DFT results

We ran DFT-PBEsol on Fe replacing Cr (Fe_Cr) in VCr4Al (F-43m, cubic) (1/16 substitution) and found that its substitution energy is -0.3 eV.
When a neutral Se-on-Te antisite in HfPtSe2Te2 (P-3m1) (24-atom cell) is calculated with rVV10, the density of states within about 0.4 eV of the Fermi level is 0.218 states/eV per atom.
We ran SG4 on ordered LaGa0.5Al3.5 (P4mm, tetragonal) and found that its density of states within about 0.4 eV of the Fermi level is 0.448 states/eV per atom.
We ran DFT-PBEsol on Zr4PtCu (I422, tetragonal) (remark: without LO-TO splitting) and found that its highest zone-center phonon frequency is 242 cm⁻¹.
When U2Ni2Sn (100) (P4/mbm, tetragonal) (6.7 Å thick) is calculated with DFT (LDA), the density of states within about 0.2 eV of the Fermi level is 2.231 states/eV per atom, the spin polarisation near the Fermi level is 38.40 % and the largest spin moment on one atom is 1.001 μB.
We ran r2SCAN+rVV10 on the (010) face of La2ZnTiO6 (lanthanum zinc titanate) (P21/c, monoclinic) (11.2 Å thick) and found that its surface energy is 1.4 J/m².
When W replacing Zr (W_Zr) (12-fold site) in Zr3Cu4Si4 (C2/m, monoclinic) (1/9 substitution) is calculated with DFT-r2SCAN, the density of states within about 0.4 eV of the Fermi level is 0.402 states/eV per atom.
We ran DFT-PBEsol on a neutral Si-on-Ge antisite defect (Si_Ge) (next to 4 Si) in Ge4Si9C (Cm, monoclinic) (supercell size: 28 atoms) and found that its mean outward shift of the defect site's first shell of neighbours is -0.037 Å and its largest shift of a host atom is 0.042 Å.
When Pt replacing Ir (Pt_Ir) in La2Ir2Ni (C2/m, monoclinic) (1/12 substitution) is calculated with DFT-PBEsol, the density of states within about 0.4 eV of the Fermi level is 0.668 states/eV per atom.
We ran MACE-MPA-0+D3(BJ) (machine-learned potential) on W3Se5S (Cm, monoclinic) and found that its formation energy is -0.6 eV per atom.
When Mg6Y6PdPtAg2Al2 (P-6, hexagonal) is calculated with HSEsol, the calculated band gap is 0.0 eV.
We ran BEEF-vdW on CaZr5N6 (010) (C2/m, monoclinic) (14.6 Å thick) and found that its work function is 3.1 eV.